DFT results

formula	symmetry	method	result
orthorhombic Lu5CsSe8	Immm, No. 71	r2SCAN with spin-orbit coupling	spin-orbit split-off energy Δ_SO (r2SCAN) 0.429 eV; VBM spin splitting (r2SCAN) 0.000 meV; r2SCAN Rashba coefficient α_R at the valence band maximum 0.00 eV Å; CBM spin splitting (r2SCAN) 0.000 meV; α_R (CBM, r2SCAN) 0.00 eV Å
tetragonal Zn2AsI	I-42d, No. 122	r2SCAN with spin-orbit coupling	spin-orbit split-off energy Δ_SO (r2SCAN) 0.515 eV; VBM spin splitting (r2SCAN) 0.000 meV; r2SCAN Rashba coefficient α_R at the valence band maximum 0.02 eV Å; CBM spin splitting (r2SCAN) 0.000 meV; α_R (CBM, r2SCAN) 0.01 eV Å
rhombohedral Mg7LaRbAs6	R3, No. 146	r2SCAN with spin-orbit coupling	spin-orbit split-off energy Δ_SO (r2SCAN) 0.267 eV; VBM spin splitting (r2SCAN) 5 meV; r2SCAN Rashba coefficient α_R at the valence band maximum 0.14 eV Å; proportion of spin along one axis at the top of the valence band (r2SCAN meta-GGA) 46 %; overall uniaxial spin fraction at the valence band maximum in r²SCAN 38 %
MgZn2BeTe4	I-4	r2SCAN with spin-orbit coupling	spin-orbit split-off energy Δ_SO (r2SCAN) 0.866 eV; VBM spin splitting (r2SCAN) 0.000 meV; r2SCAN Rashba coefficient α_R at the valence band maximum 0.01 eV Å; CBM spin splitting (r2SCAN) 0.000 meV; α_R (CBM, r2SCAN) 0.07 eV Å
rhombohedral LuCa3Sb3	R3c, No. 161	r2SCAN with spin-orbit coupling	spin-orbit split-off energy Δ_SO (r2SCAN) 0.623 eV; VBM spin splitting (r2SCAN) 0.000 meV; r2SCAN Rashba coefficient α_R at the valence band maximum 0.02 eV Å; CBM spin splitting (r2SCAN) 0.000 meV; valley splitting Δ_v of the valence band edge at the r²SCAN level 0.000 meV
cubic SnCaNaK	F-43m, No. 216	r2SCAN with spin-orbit coupling	spin-orbit split-off energy Δ_SO (r2SCAN) 0.312 eV; VBM spin splitting (r2SCAN) 0.000 meV; CBM spin splitting (r2SCAN) 0.000 meV; valley splitting Δ_v of the valence band edge at the r²SCAN level 0.000 meV
cubic IrTl2NaF6	Fm-3m, No. 225	r2SCAN with spin-orbit coupling	spin-orbit split-off energy Δ_SO (r2SCAN) 0.734 eV; VBM spin splitting (r2SCAN) 0.000 meV; r2SCAN Rashba coefficient α_R at the valence band maximum 0.00 eV Å; CBM spin splitting (r2SCAN) 0.000 meV; α_R (CBM, r2SCAN) 0.00 eV Å
chalcopyrite GaLiSe2	-	r2SCAN with spin-orbit coupling	spin-orbit split-off energy Δ_SO (r2SCAN) 0.393 eV; VBM spin splitting (r2SCAN) 5 meV; r2SCAN Rashba coefficient α_R at the valence band maximum 0.16 eV Å; proportion of spin along one axis at the top of the valence band (r2SCAN meta-GGA) 50 %; CBM spin splitting (r2SCAN) 0.000 meV
cubic ZnLiN	F-43m, No. 216	r2SCAN with spin-orbit coupling	spin-orbit split-off energy Δ_SO (r2SCAN) 0.022 eV; VBM spin splitting (r2SCAN) 0.000 meV; r2SCAN Rashba coefficient α_R at the valence band maximum 0.00 eV Å; CBM spin splitting (r2SCAN) 0.000 meV; α_R (CBM, r2SCAN) 0.00 eV Å
kesterite ZnCu2SiTe4	-	r2SCAN with spin-orbit coupling	spin-orbit split-off energy Δ_SO (r2SCAN) 0.542 eV; VBM spin splitting (r2SCAN) 1 meV; r2SCAN Rashba coefficient α_R at the valence band maximum 0.11 eV Å; proportion of spin along one axis at the top of the valence band (r2SCAN meta-GGA) 50 %; overall uniaxial spin fraction at the valence band maximum in r²SCAN 50 %
defect chalcopyrite Al2ZnTe4	-	r2SCAN with spin-orbit coupling	spin-orbit split-off energy Δ_SO (r2SCAN) 0.807 eV; VBM spin splitting (r2SCAN) 0.000 meV; r2SCAN Rashba coefficient α_R at the valence band maximum 0.03 eV Å; CBM spin splitting (r2SCAN) 4 meV; α_R (CBM, r2SCAN) 0.18 eV Å
defect chalcopyrite In2ZnTe4	-	r2SCAN with spin-orbit coupling	spin-orbit split-off energy Δ_SO (r2SCAN) 0.803 eV; VBM spin splitting (r2SCAN) 1 meV; r2SCAN Rashba coefficient α_R at the valence band maximum 0.19 eV Å; CBM spin splitting (r2SCAN) 2 meV; α_R (CBM, r2SCAN) 0.26 eV Å